First-principles data

Calculations on AsMgNaO4 (I-4) (at 20 GPa) with HISS yield a calculated energy gap of 7.27 eV.
With PBEsol, we obtain for Mo4NbW (Cmm2) (remark: without LO-TO splitting) a maximum zone-center phonon frequency (no LO-TO splitting) of 260 cm^-1.